Calculated properties

Q: What does HSE06 give for an O vacancy in amorphous In-Ga-Zn oxide (In:Ga:Zn = 1:3:6) (154-atom sample no. 2) (remark: a learned potential made the glass; not checked against measurements; corrected for the glass's own relaxation)?
A: The long-range E_m from the lowest-energy site in the +2 charge state is 1.94 eV.

Task: estimate the LDA on r2SCAN+rVV10 geometries result for a freestanding (100)-oriented ZrO2 thin film 6 cation layers thick, cut from the ferroelectric orthorhombic Pca2_1 phase (polar axis c, with 1 HF taken up on each face per 26 Å² cell) (remark: not checked against measurements).
Answer: surface formation energy (mean of both faces, relative to the crystal and free HF at 0 K) 0.05 J/m², E_rel w.r.t. monoclinic P21/c bulk and HF(g) at 0 K 52.3 meV per cation, energy of the parent bulk crystal relative to the bulk monoclinic (P21/c) phase 40.1 meV per cation and adsorption energy per HF relative to the bare film (negative if favorable) -2.717 eV

Q: What does a collision-limit estimate on ωB97M-V//PBE0-D3(BJ) give for the gas-phase reaction GeMe3(O2CH) → GeMe3 + O2CH (remark: not checked against measurements)?
A: The maximum possible log10 k∞ at 200 °C, k∞ in s⁻¹ is -30.1, the maximum possible log10 k∞ at 300 °C, k∞ in s⁻¹ is -21.6 and the maximum possible log10 k∞ at 400 °C, k∞ in s⁻¹ is -15.5.

Q: What does optB88-vdW//rev-vdW-DF2 give for C2H4(ads) → 2 CH2(ads) on TaSi2(10-12) with Si termination (remark: the same calculation in rev-vdW-DF2 missed its lab check; the surface itself rearranges)?
A: The E_a from the adsorbed reactant is 0.94 eV and the transition-state energy relative to the gas-phase reactant is -0.06 eV.

Q: What does rev-vdW-DF2 give for Ta(CH3O)5 on Al-terminated Al3Ta(110) with 17.2 preadsorbed Al atoms per nm² (1.86 nm² cell)?
A: The minimum adsorbate–surface Ta–Al distance is 2.89 angstrom, the minimum adsorbate–surface O–Al distance is 1.89 angstrom, the longest tantalum-oxygen bond length in the adsorbate is 2.08 angstrom and the longest carbon-oxygen bond length in the adsorbate is 1.44 angstrom.

Q: What does transition-state theory on r2SCAN+rVV10 give for the reaction toluidine → C7H8N* + H* (by C-H scission, on the surface's metal atoms; toluidine = p-toluidine) on clean TiN(100) surface (1.16 nm² cell, gas at 10 Pa) (remark: this method missed its lab check on sticking probabilities; assumes that the H is carried off)?
A: The log₁₀ of the net reaction rate per surface site (s⁻¹) at 150 °C, side reactions ignored is -3.5, the log₁₀ of the net reaction rate per surface site (s⁻¹) at 250 °C, side reactions ignored is -0.8, the log₁₀ of the net reaction rate per surface site (s⁻¹) at 350 °C, side reactions ignored is -0.7 and the log₁₀ of the net reaction rate per surface site (s⁻¹) at 450 °C, side reactions ignored is -0.7.

Task: estimate the optB88-vdW//rev-vdW-DF2 result for the reaction Si2H6* → 2 SiH3* on Ni/Si-terminated NiSi(111) precovered with 2.6 Si per nm² (1.16 nm² cell) (remark: not checked against measurements).
Answer: ΔE_r (each adsorbed species calculated separately) -0.95 eV

Task: estimate the r2SCAN+rVV10//rev-vdW-DF2 result for solid Hf(C5H4SiMe3)(C7H7) (C5H4SiMe3 has SMILES C[Si](C)(C)c1cc[cH-]c1, C7H7 has SMILES C1=CC=C[CH-]C=C1) (molecular crystal, space group P21/c, 4 formula units per primitive cell, hypothetical packing copied from the Zr analogue) (remark: the same calculation in rev-vdW-DF2 missed its lab check on differences between like compounds; melting and decomposition are ignored).
Answer: decimal logarithm of the saturated vapour pressure in Pa at 25 °C -3.6, decimal logarithm of the saturated vapour pressure in Pa at 75 °C -0.7, decimal logarithm of the saturated vapour pressure in Pa at 125 °C 1.5, decimal logarithm of the saturated vapour pressure in Pa at 175 °C 3.1 and temperature at which the vapour pressure of the solid reaches 1 Torr 417 K

Q: What does DD-PBE0 on r2SCAN geometries give for an extra Mg atom in organosilicate glass (SiCOH) with one methyl group to each Si (charge +2, Fermi level at mid-gap, mean over cells' lowest sites) (remark: not checked against measurements; the glass is a bond-switching model)?
A: The solution energy relative to a free Mg atom is -1.56 eV.

Q: What does a mean-field microkinetic model on RPBE//rev-vdW-DF2 (worse than guessing on published processes) give for thermal atomic layer deposition of Mo on Mo(110) using Mo(C6H6)2, O2 and NH3, pulsed in that order (doses: 10 Pa for 2 s then 100 Pa for 10 s then 100 Pa for 10 s, with 5 s purges) (remark: this model missed its lab check; the model has no sink for the precursor's carbon, so any that stays limits growth; saturation is unsure, as dense layers rebuild the surface; unlimited, CVD-like growth from an endless supply of gas, with solid Mo2C favoured; the precursor alone deposits more if its residues can form a compound)?
A: The net growth per cycle (GPC) of Mo at 300 °C is 38 atoms/nm² and the net growth per cycle (GPC) of Mo at 400 °C is 38 atoms/nm².

Task: estimate the CCSD(T)//ωB97X-D3(BJ) result for the electron-impact fragmentation of BFBr2 gas into the cation BFBr⁺ and the atomic anion Br⁻ (remark: not checked against measurements).
Answer: thermochemical threshold at 0 K 8.70 eV

Q: What does r2SCAN give for Mn at the Σ13 (510) symmetric tilt grain boundary about [001] in fcc Cu (substituting for Cu 2.2 Å from the boundary plane, one solute atom per 0.98 nm²) (remark: this method missed its lab check)?
A: The E_seg relative to a substitutional site in bulk Cu (negative if bound) is -0.06 eV.